DFT results

LAK on r2SCAN geometries gives an O atom (bonded to 4 In at 2.15 to 2.21 Å) in amorphous InGaZnO4 (cooled at 270 K/ps) (defect-free, quenched sample 8) (remark: such values missed their lab check; a learned potential made the glass) a C_Q(¹⁷O) of -1.61 MHz.
rev-vdW-DF2 predicts that pseudomorphic W on single-layer WS2 (remark: the same calculation in r2SCAN+rVV10 missed its lab check on wetting) has an incremental formation energy per atom of layer 1 vs. unstrained bulk metal (negative values indicate wetting) of 3.48 eV, a ΔEf (ML 2) per atom vs. unstrained bulk metal of -0.40 eV, a ΔEf (ML 3) per atom vs. unstrained bulk metal of 1.05 eV, a surface energy change Δγ at 1 ML, with the film metal referenced to its bulk of 6.40 J/m^2 and an energy released per atom on forming the first monolayer from free gas-phase atoms (positive if exothermic) of 5.25 eV.
LAK on r2SCAN geometries predicts that an O atom (bonded to 1 In and 4 Zn; to 1 In and 3 Zn without the defect; 3.08 Å from the defect) at an O vacancy holding one H (charge +1; as H on metal; the missing O was bonded to 2 In and 2 Zn; nearest metals In at 2.1 Å, Zn at 2.2 Å, In at 2.5 Å, Zn at 2.7 Å and Zn at 2.7 Å) in amorphous oxide of In and Zn in the atomic ratio 1:3 (remark: such values missed their lab check; a learned potential made the glass) has a C_Q(¹⁷O) of -2.56 MHz.
rev-vdW-DF2 predicts that the reaction Mo(C6H6)2* → Mo(cyclo[CCHCHCHCHCH])(C6H6)* + H* on Mo(110) precovered with 9.1 NH per nm² (in-plane cell area 1.75 nm²) (remark: this method missed its lab check on clean surfaces' barriers; the layer rearranges into a higher form than its reference, and a lower one may exist; the barrier may be too high, as the path starts above the reactants' lowest state) has a forward activation barrier from the adsorbed reactant of 0.72 eV.
harmonic transition-state theory on r2SCAN+rVV10//rev-vdW-DF2 gives the dissociation of adsorbed TiBr3 into adsorbed TiBr2 and adsorbed Br on the Si-terminated (021) surface of C49-TiSi2 (indexed with a < c < b) (remark: the same calculation in rev-vdW-DF2 missed its lab check on barriers) a log10 of the site-normalized backward rate constant in s⁻¹ at unit coverages, 300 °C of 5.2.
LAK gives body-centered cubic W (remark: not checked against measurements) a ρ₀λ product (constant mean free path approximation) of 10.2 ×10⁻¹⁶ Ω m².
HSE06+rVV10 on r2SCAN+rVV10 geometries gives Sb adatom on a free-standing graphene sheet with a C monovacancy edged by 3 N dopants, one on each rim site (remark: not checked against measurements; assumes that the spin changes freely) a penetration barrier through the sheet from the landing site of 4.56 eV.
rev-vdW-DF2//r2SCAN+rVV10 gives SiH2(NEt2)2 adsorbed on Si(111), with one CH3 on each top Si atom (coverage 0.65 per nm², intact) (remark: not checked against measurements) an adsorption energy, defined as E(adsorbate/surface) − E(surface) − E(free adsorbate) of -0.50 eV.
HSE06 gives the +2 charge state of the peroxide created when holes self-trap in amorphous 5:1:3 In-Ga-Zn oxide (on atoms within a few Å of an O site at the top of the valence band, originally bonded to Zn at 1.90 Å, Zn at 1.94 Å, Zn at 1.95 Å, In at 2.64 Å, Fermi level at the conduction band minimum, against the perfect film) (remark: a learned potential made the glass; not checked against measurements, and a related check on crystals missed; one site in one model) a formation energy of the defect in the +2 charge state of 2.17 eV.
r²SCAN gives Y-Nb co-doped m-ZrO2 (P21/c), 6.25 cat% Y and 6.25 cat% Nb (epitaxial constraint: polar phase (001), biaxial strain -2%, orientation of lowest energy for this phase, 1 SQS, Zr28Y2Nb2O64) (remark: not checked against measurements) a total energy relative to the ferroelectric orthorhombic (Pca2_1) film of -34.8 meV per formula unit.
rev-vdW-DF2//r2SCAN+rVV10 predicts that H2 adsorbed on a full inhibitor layer of (dimethylamino)trimethylsilane (bound by SiMe3(NMe2) + H* → SiC3H9* + C2H7N; 2.7 per nm²) on a-Al2O3 slab with 7.2 surface OH per nm² (A = 1.11 nm² per cell) (remark: r2SCAN+rVV10 missed its lab check on layers' densities and losses; one patch of a glass that a learned potential made; the slab has a lower form) has an energy of molecular adsorption, with negative values meaning bound of -0.13 eV.
PW6B95-D3(BJ)//ωB97X-D3(BJ) predicts that the vapor-phase ligand metathesis of SiCl4 with SiH(CH3)3 giving SiHCl3 and SiCl(CH3)3 (remark: not checked against measurements) has a reaction enthalpy ΔHr (298 K) of -27.1 kJ/mol.